Simulation summary

At the transition-state theory on ωB97M-V//r²SCAN+rVV10 level, the reaction N-H* + AlEt3 → N-AlEt2* + C2H6 (AlEt3 = triethylaluminium) on amorphous Si3N4 with 4.3 NH2 and 4.3 NH per nm² (1.16 nm² cell, gas at 10 Pa) (remark: r2SCAN+rVV10 missed its lab check on sticking probabilities; its edge-sharing tetrahedra may be unusually reactive; one patch of a glass that a learned potential made; the slab has a lower form) shows an Arrhenius activation energy for reaction from the adsorbed state (250 °C) of 1.08 eV, a log10(k/s⁻¹) from the adsorbed state at 250 °C of 1.9, a log10(k_rev/s⁻¹) at 250 °C of -0.4 and a lg of the reactive collision probability at the surface at 250 °C of -0.7.

According to r2SCAN meta-GGA, an In atom (with a share of the trapped electrons; neighbours O at 2.16, 2.16, 2.21 and 2.28 Å; nearest metal In at 3.07 Å; 2.03 Å from the defect) at an O vacancy (charge 0; the missing O was bonded to 3 In and 1 Ga; nearest metals In at 1.8 Å, In at 2.0 Å, In at 2.2 Å, Ga at 2.4 Å and Ga at 3.3 Å) in InGaZnO4 in the amorphous phase (remark: such values missed their lab check, which had only other elements; a learned potential made the glass; the sign means little, as η is near 1) has a QCC C_Q for In-115 of 213 MHz and an EFG asymmetry parameter η of 0.86.

According to DFT-LDA, orthorhombic Pca2₁ HfO2 ((001) film, 0% biaxial strain, single domain, axis 1 = long axis, axis 3 ∥ P (fluorite reference)) (remark: not checked against measurements) has a piezoelectric stress constant e33 of -1.47 C/m2, a piezoelectric stress constant e31 of -1.27 C/m2, a piezoelectric stress constant e32 of -1.36 C/m2, a piezoelectric stress constant e15 of -0.16 C/m2 and a piezoelectric stress constant e24 of 0.71 C/m2.

According to transition-state theory on ωB97M-V//PBE0-D3(BJ), the gas-phase reaction SeH(NiPr2) → SeH(NHiPr) + propene (remark: not checked against measurements) has a log10 of the high-pressure-limit rate constant in s⁻¹ at 200 °C of -17.0, a log10 of the high-pressure-limit rate constant in s⁻¹ at 300 °C of -11.7 and a log10 of the high-pressure-limit rate constant in s⁻¹ at 400 °C of -7.9.